Relaxed structures from a DFT study of Cd on Si's site at the Frank partial of interstitial type in Si (Fd-3m)

They can include metastable forms and reference structures, such as a clean host or a free molecule. Learned potentials proposed many of the starting structures, and made any amorphous part.

The defect in the dipole's cell (CdSi623, charge -1, net moment 1 μB), relaxed in r2SCAN:
624
Lattice="20.0514 -20.3168 -0.0005 20.2121 20.3168 -0.0013 0 0 15.3992" pbc="T T T"
Si 25.356 -12.398 0.018
Si 18.645 -9.765 0.018
Si 14.124 -9.153 0.005
Si 20.893 -9.02 0.036
Si 14.14 -6.764 0.042
Si 25.567 6.803 0.036
Si 18.8 9.018 0.036
Si 25.579 9.192 0
Si 21.048 9.771 0.014
Si 14.334 12.396 0.022
Si 25.372 -10.056 0.053
Si 27.657 -9.529 0.096
Si 27.652 -7.149 0.109
Si 20.919 -6.672 0.072
Si 29.916 -6.572 0.124
Si 23.194 -5.991 0.09
Si 16.374 -5.896 0.064
Si 23.248 -3.623 0.123
Si 16.39 -3.517 0.113
Si 25.524 -2.918 0.138
Si 11.801 -2.812 0.118
Si 18.669 -2.738 0.12
Si 21.051 2.748 0.115
Si 27.955 3.03 0.068
Si 23.33 3.531 0.102
Si 16.457 3.6 0.132
Si 23.337 5.914 0.057
Si 16.499 5.976 0.094
Si 9.778 6.556 0.128
Si 18.778 6.667 0.072
Si 12.044 7.135 0.114
Si 12.04 9.515 0.098
Si 14.323 10.052 0.056
Si 29.932 -4.179 0.183
Si 25.557 -0.529 0.165
Si 18.724 -0.366 0.182
Si 21.002 0.374 0.176
Si 14.17 2.89 0.162
Si 9.758 4.16 0.174
Si 14.178 0.47 0.275
Si 11.916 -0.297 0.424
Cd 27.931 0.47 0.503
Si 8.295 -1.337 1.474
Si 31.371 1.362 1.543
Si 6.007 -1.135 1.6
Si 33.657 1.151 1.638
Si 35.821 -1.946 1.745
Si 33.708 -1.114 1.676
Si 5.948 1.126 1.657
Si 3.837 1.955 1.744
Si 37.8 1.977 1.745
Si 22.078 18.352 1.737
Si 19.735 -19.147 1.759
Si 17.555 -15.997 1.843
Si 6.383 -4.762 1.842
Si 8.503 -3.632 1.84
Si 31.182 3.672 1.838
Si 33.303 4.789 1.849
Si 22.125 16.011 1.837
Si 19.93 19.158 1.757
Si 24.115 -16.063 1.871
Si 19.75 -15.206 1.859
Si 26.442 -13.256 1.942
Si 13.082 -13.2 1.874
Si 19.752 -12.875 1.9
Si 15.265 -12.229 1.893
Si 21.986 -12.148 1.919
Si 15.275 -9.871 1.927
Si 10.811 -9.564 1.895
Si 17.503 -9.018 1.946
Si 10.857 -7.188 1.89
Si 33.326 -4.737 1.91
Si 35.619 -4.248 1.875
Si 6.361 4.737 1.898
Si 28.841 7.237 1.893
Si 22.197 9.032 1.942
Si 28.886 9.609 1.896
Si 24.422 9.899 1.923
Si 17.704 12.153 1.919
Si 24.428 12.254 1.887
Si 19.937 12.884 1.897
Si 26.612 13.23 1.866
Si 13.25 13.254 1.947
Si 19.932 15.216 1.857
Si 28.741 -10.447 2.025
Si 22.01 -9.814 1.958
Si 24.286 -9.188 1.981
Si 31.001 -7.507 2.036
Si 24.311 -6.826 2.013
Si 17.524 -6.655 1.985
Si 26.592 -6.204 2.036
Si 12.98 -6.029 1.971
Si 19.787 -5.882 2.001
Si 12.971 -3.593 2.033
Si 19.827 -3.516 2.039
Si 22.118 -2.788 2.048
Si 15.233 -2.737 2.045
Si 24.513 2.745 2.014
Si 19.895 3.526 2.036
Si 26.756 3.67 2.005
Si 19.922 5.891 1.999
Si 26.712 6.086 1.984
Si 13.111 6.201 2.042
Si 22.184 6.669 1.978
Si 15.391 6.822 2.016
Si 8.694 7.491 2.037
Si 15.411 9.186 1.982
Si 17.686 9.817 1.958
Si 10.957 10.433 2.026
Si 26.636 -3.798 2.064
Si 22.173 -0.407 2.096
Si 24.466 0.333 2.091
Si 17.579 0.419 2.113
Si 17.605 2.796 2.059
Si 10.793 3.153 2.133
Si 13.073 3.795 2.078
Si 28.926 -3.196 2.179
Si 15.311 -0.342 2.171
Si 10.876 0.715 2.425
Si 28.932 -0.806 2.518
Si 8.822 -0.068 3.336
Si 30.906 0.061 3.419
Si 5.028 -1.923 3.547
Si 32.576 -1.588 3.632
Si 7.147 1.595 3.578
Si 34.648 1.937 3.579
Si 20.749 -18.345 3.689
Si 2.872 -1.157 3.652
Si 36.825 -1.146 3.673
Si 2.836 1.155 3.668
Si 36.801 1.169 3.664
Si 18.914 18.355 3.685
Si 20.827 -16.003 3.78
Si 23.044 -15.266 3.799
Si 16.463 -15.229 3.775
Si 23.077 -12.953 3.841
Si 16.431 -12.907 3.813
Si 18.643 -12.1 3.829
Si 11.957 -10.228 3.82
Si 9.707 -6.534 3.804
Si 5.178 -4.212 3.757
Si 9.727 -4.145 3.789
Si 32.249 -3.876 3.834
Si 7.444 3.879 3.819
Si 29.966 4.176 3.788
Si 34.507 4.231 3.763
Si 29.989 6.566 3.805
Si 32.123 7.725 3.801
Si 27.738 10.264 3.82
Si 21.049 12.112 3.825
Si 27.782 12.626 3.798
Si 23.26 12.926 3.808
Si 16.613 12.957 3.842
Si 23.221 15.247 3.768
Si 16.64 15.271 3.802
Si 18.855 16.012 3.778
Si 25.357 -12.397 3.868
Si 25.374 -10.055 3.904
Si 18.651 -9.759 3.867
Si 27.658 -9.526 3.946
Si 14.117 -9.163 3.855
Si 20.899 -9.011 3.886
Si 14.137 -6.771 3.892
Si 20.928 -6.66 3.922
Si 23.207 -5.972 3.939
Si 16.372 -5.899 3.914
Si 27.906 2.823 3.939
Si 23.34 3.522 3.935
Si 23.337 5.909 3.904
Si 16.499 5.976 3.943
Si 18.778 6.666 3.92
Si 25.558 6.819 3.896
Si 18.8 9.018 3.885
Si 25.574 9.203 3.858
Si 12.04 9.515 3.948
Si 21.047 9.771 3.864
Si 14.323 10.051 3.906
Si 14.335 12.394 3.872
Si 27.66 -7.144 3.959
Si 29.933 -6.592 3.991
Si 29.946 -4.211 4.044
Si 23.256 -3.595 3.974
Si 16.389 -3.519 3.962
Si 25.544 -2.886 3.995
Si 11.801 -2.812 3.968
Si 18.669 -2.739 3.967
Si 18.728 -0.366 4.026
Si 21.009 0.373 4.011
Si 21.056 2.747 3.96
Si 14.17 2.889 4.011
Si 16.458 3.6 3.981
Si 9.758 4.16 4.023
Si 9.778 6.556 3.977
Si 12.043 7.135 3.964
Si 25.559 -0.463 4.081
Si 14.178 0.469 4.122
Si 11.916 -0.297 4.273
Si 27.831 0.275 4.275
Si 8.292 -1.337 5.324
Si 31.414 1.35 5.373
Si 6.004 -1.134 5.451
Si 5.945 1.127 5.508
Si 33.695 1.148 5.496
Si 19.738 -19.147 5.613
Si 35.861 -1.951 5.617
Si 33.761 -1.114 5.558
Si 3.833 1.954 5.596
Si 37.805 1.978 5.6
Si 22.075 18.354 5.586
Si 19.926 19.159 5.609
Si 24.115 -16.064 5.721
Si 17.557 -15.996 5.694
Si 19.752 -15.205 5.709
Si 13.081 -13.207 5.722
Si 19.754 -12.874 5.75
Si 15.264 -12.232 5.742
Si 10.809 -9.571 5.743
Si 10.856 -7.192 5.738
Si 6.381 -4.76 5.693
Si 35.626 -4.251 5.728
Si 8.502 -3.631 5.691
Si 31.189 3.652 5.689
Si 6.36 4.736 5.747
Si 33.306 4.783 5.697
Si 28.839 7.219 5.738
Si 28.886 9.598 5.741
Si 24.425 12.259 5.74
Si 19.937 12.885 5.747
Si 26.61 13.233 5.718
Si 19.932 15.216 5.707
Si 22.124 16.013 5.686
Si 26.442 -13.256 5.792
Si 21.988 -12.146 5.769
Si 15.274 -9.874 5.776
Si 22.012 -9.811 5.807
Si 24.288 -9.184 5.83
Si 17.503 -9.019 5.795
Si 17.523 -6.657 5.834
Si 12.979 -6.031 5.819
Si 19.785 -5.883 5.85
Si 33.332 -4.737 5.755
Si 19.921 5.89 5.848
Si 26.72 6.05 5.81
Si 22.183 6.666 5.826
Si 22.195 9.031 5.791
Si 15.412 9.185 5.832
Si 17.686 9.816 5.807
Si 24.417 9.904 5.777
Si 17.704 12.152 5.769
Si 13.255 13.252 5.799
Si 28.742 -10.448 5.874
Si 31.008 -7.518 5.896
Si 24.313 -6.821 5.861
Si 26.594 -6.203 5.885
Si 26.632 -3.793 5.915
Si 12.97 -3.595 5.882
Si 19.821 -3.518 5.888
Si 22.11 -2.788 5.9
Si 15.232 -2.738 5.893
Si 22.141 -0.411 5.948
Si 24.481 2.747 5.877
Si 17.605 2.795 5.906
Si 19.895 3.525 5.882
Si 26.741 3.606 5.859
Si 13.074 3.793 5.926
Si 13.111 6.198 5.89
Si 15.391 6.822 5.865
Si 8.695 7.49 5.887
Si 10.961 10.425 5.882
Si 28.909 -3.15 5.979
Si 15.311 -0.343 6.018
Si 24.412 0.347 5.979
Si 17.579 0.418 5.958
Si 10.794 3.152 5.982
Si 28.817 -0.702 6.292
Si 10.876 0.715 6.273
Si 8.823 -0.067 7.184
Si 30.859 0.08 7.226
Si 5.023 -1.921 7.399
Si 7.148 1.595 7.426
Si 34.655 1.94 7.442
Si 20.744 -18.345 7.546
Si 32.533 -1.585 7.46
Si 2.865 -1.157 7.506
Si 36.845 -1.144 7.542
Si 2.832 1.155 7.523
Si 36.807 1.17 7.522
Si 18.929 18.354 7.548
Si 20.827 -16.003 7.63
Si 23.045 -15.266 7.649
Si 16.464 -15.229 7.625
Si 5.176 -4.209 7.607
Si 9.727 -4.147 7.637
Si 29.967 4.167 7.637
Si 34.508 4.233 7.616
Si 32.121 7.721 7.649
Si 27.783 12.62 7.645
Si 23.218 15.253 7.618
Si 18.858 16.011 7.631
Si 23.077 -12.952 7.691
Si 16.431 -12.907 7.663
Si 25.357 -12.396 7.717
Si 18.643 -12.1 7.678
Si 11.955 -10.231 7.668
Si 18.65 -9.76 7.717
Si 14.116 -9.165 7.704
Si 20.899 -9.011 7.735
Si 14.136 -6.773 7.741
Si 9.707 -6.536 7.652
Si 32.248 -3.876 7.676
Si 7.444 3.878 7.669
Si 29.986 6.559 7.653
Si 25.566 6.791 7.733
Si 18.798 9.018 7.735
Si 25.578 9.186 7.698
Si 21.045 9.771 7.712
Si 27.739 10.256 7.665
Si 21.047 12.113 7.675
Si 14.339 12.393 7.723
Si 23.255 12.934 7.657
Si 16.616 12.954 7.694
Si 16.643 15.269 7.655
Si 25.374 -10.053 7.752
Si 27.659 -9.526 7.795
Si 27.656 -7.144 7.807
Si 20.926 -6.661 7.772
Si 29.921 -6.566 7.825
Si 23.205 -5.973 7.789
Si 16.371 -5.9 7.763
Si 23.248 -3.596 7.825
Si 16.386 -3.52 7.811
Si 25.535 -2.887 7.848
Si 11.801 -2.813 7.817
Si 18.665 -2.74 7.817
Si 21.044 2.748 7.813
Si 27.893 2.829 7.808
Si 23.323 3.528 7.798
Si 16.458 3.599 7.83
Si 23.332 5.911 7.755
Si 16.498 5.975 7.793
Si 9.779 6.554 7.826
Si 18.777 6.666 7.77
Si 12.046 7.127 7.814
Si 12.044 9.504 7.798
Si 14.325 10.049 7.757
Si 29.935 -4.165 7.869
Si 25.519 -0.462 7.947
Si 18.716 -0.368 7.876
Si 20.992 0.374 7.866
Si 14.17 2.889 7.86
Si 9.758 4.158 7.873
Si 14.177 0.469 7.97
Si 11.916 -0.297 8.121
Si 27.774 0.307 8.126
Si 8.295 -1.336 9.171
Si 31.373 1.347 9.214
Si 6.007 -1.134 9.299
Si 33.659 1.148 9.338
Si 33.716 -1.115 9.398
Si 5.949 1.127 9.358
Si 3.838 1.954 9.445
Si 22.076 18.354 9.446
Si 19.729 -19.147 9.471
Si 17.557 -15.997 9.545
Si 6.383 -4.76 9.54
Si 8.502 -3.631 9.539
Si 35.828 -1.946 9.461
Si 37.792 1.977 9.465
Si 31.185 3.651 9.543
Si 33.303 4.784 9.548
Si 22.124 16.013 9.54
Si 19.927 19.159 9.473
Si 24.115 -16.064 9.571
Si 19.752 -15.206 9.559
Si 26.442 -13.257 9.641
Si 13.079 -13.206 9.572
Si 19.753 -12.875 9.599
Si 15.262 -12.232 9.591
Si 21.987 -12.148 9.618
Si 15.273 -9.875 9.626
Si 10.809 -9.571 9.591
Si 17.502 -9.02 9.645
Si 10.856 -7.192 9.586
Si 33.328 -4.736 9.603
Si 35.622 -4.249 9.575
Si 6.36 4.735 9.597
Si 28.84 7.218 9.587
Si 22.194 9.032 9.639
Si 28.886 9.597 9.588
Si 24.416 9.906 9.612
Si 17.704 12.152 9.623
Si 24.425 12.26 9.58
Si 19.937 12.884 9.599
Si 26.61 13.233 9.563
Si 13.252 13.253 9.645
Si 19.932 15.216 9.56
Si 28.742 -10.451 9.722
Si 22.01 -9.813 9.657
Si 24.286 -9.187 9.679
Si 31.006 -7.519 9.724
Si 24.309 -6.824 9.711
Si 17.52 -6.658 9.684
Si 26.59 -6.209 9.734
Si 12.979 -6.031 9.669
Si 19.783 -5.885 9.7
Si 12.969 -3.595 9.732
Si 19.816 -3.521 9.739
Si 15.231 -2.738 9.743
Si 24.47 2.748 9.734
Si 19.891 3.527 9.736
Si 26.73 3.612 9.725
Si 19.918 5.891 9.697
Si 26.717 6.055 9.665
Si 13.112 6.198 9.743
Si 22.18 6.669 9.677
Si 15.391 6.821 9.716
Si 8.695 7.488 9.735
Si 15.412 9.185 9.683
Si 17.686 9.816 9.659
Si 10.959 10.424 9.72
Si 26.623 -3.8 9.764
Si 28.901 -3.159 9.828
Si 22.104 -2.791 9.753
Si 22.12 -0.413 9.801
Si 24.382 0.349 9.84
Si 17.571 0.419 9.809
Si 17.601 2.795 9.758
Si 10.794 3.152 9.832
Si 13.075 3.792 9.777
Si 15.306 -0.343 9.867
Si 28.802 -0.71 10.112
Si 10.878 0.715 10.123
Si 8.825 -0.069 11.034
Si 30.824 0.084 11.084
Si 5.032 -1.924 11.248
Si 32.501 -1.582 11.314
Si 7.151 1.595 11.276
Si 34.601 1.931 11.304
Si 20.753 -18.345 11.393
Si 2.878 -1.157 11.355
Si 36.807 -1.145 11.395
Si 2.84 1.155 11.371
Si 36.765 1.169 11.377
Si 18.901 18.356 11.4
Si 20.827 -16.003 11.48
Si 23.044 -15.267 11.499
Si 16.461 -15.232 11.474
Si 23.076 -12.954 11.54
Si 16.428 -12.909 11.512
Si 18.641 -12.103 11.527
Si 11.956 -10.227 11.518
Si 9.707 -6.534 11.501
Si 5.179 -4.213 11.457
Si 9.727 -4.145 11.486
Si 32.243 -3.879 11.523
Si 7.445 3.879 11.519
Si 29.967 4.174 11.49
Si 34.504 4.229 11.465
Si 29.988 6.566 11.504
Si 32.123 7.726 11.498
Si 25.572 9.208 11.537
Si 27.738 10.264 11.51
Si 21.05 12.112 11.526
Si 27.783 12.626 11.491
Si 23.261 12.925 11.507
Si 16.612 12.958 11.544
Si 23.222 15.246 11.468
Si 16.637 15.273 11.505
Si 18.852 16.012 11.481
Si 25.355 -12.4 11.566
Si 25.371 -10.059 11.601
Si 18.648 -9.762 11.566
Si 27.656 -9.535 11.642
Si 14.117 -9.163 11.553
Si 20.897 -9.015 11.585
Si 14.135 -6.772 11.59
Si 20.923 -6.664 11.622
Si 23.201 -5.978 11.64
Si 16.37 -5.9 11.613
Si 23.331 5.915 11.605
Si 16.499 5.976 11.644
Si 18.778 6.666 11.622
Si 25.552 6.825 11.569
Si 18.8 9.017 11.586
Si 12.04 9.515 11.647
Si 21.047 9.771 11.564
Si 14.323 10.051 11.606
Si 14.334 12.395 11.572
Si 27.653 -7.158 11.653
Si 29.923 -6.601 11.656
Si 29.94 -4.222 11.691
Si 23.244 -3.602 11.676
Si 16.386 -3.52 11.662
Si 25.53 -2.897 11.699
Si 11.801 -2.812 11.667
Si 18.664 -2.741 11.669
Si 18.707 -0.368 11.726
Si 20.978 0.375 11.719
Si 21.044 2.749 11.665
Si 27.886 2.844 11.672
Si 14.17 2.889 11.711
Si 23.326 3.53 11.66
Si 16.457 3.6 11.682
Si 9.759 4.159 11.723
Si 9.778 6.555 11.677
Si 12.044 7.134 11.664
Si 25.488 -0.472 11.794
Si 14.179 0.469 11.823
Si 27.736 0.298 11.939
Si 11.917 -0.297 11.973
Si 8.298 -1.337 13.023
Si 31.293 1.347 13.098
Si 6.01 -1.135 13.15
Si 5.951 1.126 13.207
Si 33.597 1.148 13.21
Si 19.733 -19.148 13.31
Si 35.788 -1.938 13.321
Si 33.664 -1.113 13.267
Si 3.841 1.955 13.295
Si 37.797 1.976 13.298
Si 22.079 18.351 13.287
Si 19.931 19.158 13.31
Si 24.116 -16.063 13.421
Si 17.554 -15.998 13.394
Si 19.749 -15.207 13.409
Si 13.081 -13.199 13.421
Si 19.75 -12.877 13.449
Si 15.264 -12.229 13.44
Si 10.81 -9.564 13.44
Si 10.856 -7.187 13.436
Si 6.384 -4.763 13.391
Si 35.614 -4.245 13.426
Si 8.504 -3.632 13.39
Si 31.183 3.672 13.401
Si 6.361 4.736 13.447
Si 33.304 4.79 13.393
Si 28.84 7.237 13.433
Si 28.885 9.609 13.434
Si 24.429 12.254 13.436
Si 19.937 12.884 13.447
Si 26.613 13.229 13.415
Si 19.931 15.215 13.408
Si 22.125 16.01 13.388
Si 26.442 -13.256 13.491
Si 21.985 -12.151 13.468
Si 15.274 -9.872 13.475
Si 22.007 -9.817 13.507
Si 24.283 -9.194 13.528
Si 17.502 -9.019 13.495
Si 17.521 -6.657 13.534
Si 12.98 -6.029 13.519
Si 33.322 -4.736 13.454
Si 19.921 5.891 13.549
Si 26.704 6.096 13.486
Si 22.183 6.67 13.529
Si 22.196 9.033 13.491
Si 15.411 9.186 13.533
Si 17.686 9.816 13.508
Si 24.422 9.898 13.47
Si 17.704 12.152 13.47
Si 13.248 13.253 13.496
Si 28.74 -10.449 13.574
Si 30.999 -7.509 13.584
Si 24.304 -6.833 13.561
Si 26.586 -6.224 13.579
Si 19.783 -5.885 13.55
Si 26.623 -3.823 13.61
Si 12.97 -3.593 13.582
Si 19.819 -3.521 13.589
Si 28.922 -3.233 13.636
Si 22.107 -2.792 13.605
Si 15.232 -2.737 13.595
Si 22.119 -0.411 13.643
Si 24.49 2.749 13.588
Si 17.603 2.796 13.609
Si 19.892 3.526 13.589
Si 26.731 3.688 13.567
Si 13.074 3.794 13.627
Si 13.111 6.201 13.592
Si 15.391 6.822 13.566
Si 8.694 7.49 13.586
Si 10.956 10.432 13.575
Si 28.865 -0.851 13.741
Si 15.31 -0.342 13.721
Si 24.378 0.339 13.699
Si 17.577 0.419 13.665
Si 10.794 3.153 13.682
Si 10.878 0.716 13.974
Si 8.825 -0.068 14.885
Si 30.714 0.084 14.978
Si 5.029 -1.924 15.096
Si 7.151 1.595 15.127
Si 34.628 1.939 15.129
Si 20.75 -18.345 15.237
Si 32.438 -1.584 15.181
Si 2.873 -1.158 15.202
Si 36.829 -1.144 15.226
Si 2.837 1.155 15.218
Si 36.786 1.17 15.211
Si 18.916 18.354 15.236
Si 20.827 -16.003 15.329
Si 23.044 -15.266 15.349
Si 16.458 -15.231 15.324
Si 5.179 -4.212 15.307
Si 9.728 -4.146 15.338
Si 34.501 4.232 15.313
Si 29.986 4.279 15.336
Si 32.14 7.758 15.349
Si 27.784 12.621 15.345
Si 23.222 15.246 15.317
Si 18.853 16.011 15.328
Si 23.076 -12.953 15.39
Si 16.427 -12.909 15.362
Si 18.639 -12.105 15.378
Si 11.965 -10.206 15.368
Si 9.708 -6.536 15.353
Si 32.24 -3.886 15.38
Si 7.445 3.879 15.369
Si 30.014 6.63 15.354
Si 27.741 10.259 15.366
Si 21.049 12.112 15.375
Si 23.26 12.926 15.357
Si 16.612 12.957 15.391
Si 16.637 15.272 15.352
